Computed values

Q: What does PET-MAD-S 1.6 (machine-learned potential) give for SrMgAg5 in I-4m2?
A: The average volume per atom is 20.7 Å3/atom.

Q: What does hybrid DFT (HSE06) give for K2ZnCoH6 in P-3m1?
A: The formation enthalpy is -0.19 eV/atom.

Q: What does mBEEF give for CsFeSb in P4/nmm (external pressure of 8 GPa)?
A: The average DOS within approximately ±0.2 eV of the Fermi level is 0.512 states/eV per atom and the largest single-site spin moment (m_max) is 2.753 μB.

Task: estimate the HSE06+BSE result for CaH2 in Fm-3m.
Answer: median photon energy hν for optical transitions 4.438 eV

Task: estimate the PET-OMat-S (machine-learned potential) result for MgCo6GaC2 in Fm-3m.
Answer: average volume per atom 10.5 Å3/atom

Task: estimate the WC result for Ag2CuNTe4 in P-42c.
Answer: computed Eg 0.00 eV

Q: What does PBEsol+DMFT give for Zn2V3MnO8 in R-3m (+1.5% (0001) biaxial strain)?
A: The computed Eg is 0.00 eV.

Task: estimate the DFT (r2SCAN) result for Nb2Co4AlGa in I-4m2.
Answer: average DOS within approximately ±0.4 eV of the Fermi level 0.675 states/eV per atom

Q: What does BLYP give for 4H-SiC in P63mc (+4.5% shear strain between [1-100] and [11-20])?
A: The average electron effective mass is 0.37 m_0.
Measurements on unstrained SiC (4H, P63mc) find an electron mass of 0.36 m_e (300 K).

Q: What does hybrid DFT (HSE06) give for HgZn3STe3 in R3m?
A: The formation enthalpy is -0.53 eV/atom.

Q: What does WC give for MnP-type MoAs in Pnma?
A: The average DOS within approximately ±0.2 eV of the Fermi level is 0.608 states/eV per atom.

Task: estimate the MGGAC result for Sc2AsS in R-3m.
Answer: computed Eg 0.00 eV

Task: estimate the DFT (LDA) result for NaCaIrH6 in P4/nmm (-0.8% (001) biaxial strain).
Answer: computed Eg 3.25 eV

Q: What does hybrid DFT (HSE06) give for Zn3PbHg2S6 in P1?
A: The θD from elastic constants is 196.6 K.

Task: estimate the r2SCAN+D3(BJ) result for CH6F6N3As in R-3m.
Answer: average volume per atom 9.4 Å3/atom

Q: What does DFT-PBEsol give for PtCuAl6 in P4/mmm?
A: The average DOS within approximately ±0.2 eV of the Fermi level is 0.359 states/eV per atom.

Task: estimate the hybrid DFT (HSE06) result for Sc2Co3Al in P63/mmc (remark: doubtful: a missing or small moment may come from starting with too little spin, or none).
Answer: elastic stiffness coefficient c33 263.2 GPa and elastic stiffness coefficient c44 35.27 GPa

Q: What does hybrid DFT (HSE06) give for Sr2PtAl in R3m (remark: doubtful: it includes the strain energy of another functional's geometry)?
A: The formation enthalpy is -0.70 eV/atom.

Q: What does DFT (LDA) give for NbRuCo4 in F-43m (+1.5% (111) biaxial strain) (remark: doubtful)?
A: The MAE per atom (> 0 for easy axis) is 0.010 meV/atom, the magnetocrystalline anisotropy constant K (K > 0 for an easy axis) is 0.133 MJ/m³, the mL (most magnetic element) is 0.061 μB, the E(ε) − E(0) is 7.070 meV/atom and the mean in-plane normal stress in the tension-positive convention is 6.375 GPa.

Q: What does DFT (r2SCAN) give for Mn3Sn in Pm-3n (remark: not the ground state)?
A: The calculated density is 6.985 g/cm³, the nearest-neighbor distance averaged over all atoms is 2.639 Å, the a-axis lattice constant is 5.127 Å and the average distance from the Mn site to its 14 nearest neighbors is 2.979 Å.

Task: estimate the rev-vdW-DF2 result for CdPb4S3Se2 in I4/mmm (remark: doubtful: it includes the strain energy of another functional's geometry).
Answer: formation enthalpy -0.62 eV/atom

Q: What does DFT-PBEsol give for ordered Hf0.75Zr0.25O2 in I-42m (+1% (001) biaxial strain)?
A: The average volume per atom is 11.2 Å3/atom.

Task: estimate the HISS result for AlGa4NP4 in R3m (-3% biaxial strain in the (0001) plane).
Answer: computed min. direct gap 1.211 eV

Task: estimate the hybrid DFT (HSE06) result for MgBePb2P4 in I-4.
Answer: computed min. direct gap 0.993 eV and hole effective mass (harmonic mean over directions) 0.208 m_0

Task: estimate the PET-OMAD-S (machine-learned potential) result for In4GaAs4Sb in R3m.
Answer: lowest zone-center optical phonon frequency (negative if imaginary) 29.68 1/cm

Task: estimate the r2SCAN+D3(BJ) result for CO2-III.
Answer: average electron effective mass 0.71 m_0

Task: estimate the DFT (r2SCAN) result for ordered Sn0.4Ge0.6Se in R-3m.
Answer: a-axis lattice constant 4.081 Å, unit cell dimension c 50.23 Å, calculated density 5.845 g/cm³ and nearest-neighbor distance averaged over all atoms 2.864 Å

Q: What does DFT (r2SCAN) give for VW8 in I4/mmm (applied [100]–[001] shear of +1.8%)?
A: The nearest-neighbor distance averaged over all atoms is 2.702 Å, the shortest center-to-vertex distance in the V coordination polyhedron is 2.698 Å and the longest V–neighbour distance in the first coordination sphere is 2.732 Å.

Task: estimate the DFT (r2SCAN) result for PbCu2O3 in Cmmm.
Answer: average volume per atom 13.7 Å3/atom

Task: estimate the hybrid DFT (HSE06) result for Ti3NbC2N2 in R3m (under uniaxial strain of -4.5% in the [11-20] direction).
Answer: computed Eg 0.00 eV

Q: What does MS-B86bl give for Hf3SiO in Cmcm (remark: doubtful: it includes the strain energy of another functional's geometry)?
A: The formation enthalpy is -1.36 eV/atom.

Task: estimate the rev-vdW-DF2 result for Bi2Te3 in C2/m (remark: doubtful: it relaxed to a cell whose proportions differ from the given one's by over 8%).
Answer: computed min. direct gap 0.507 eV
Experiment gives Bi2Te3 (R-3m) a smallest direct gap of 0.18 eV.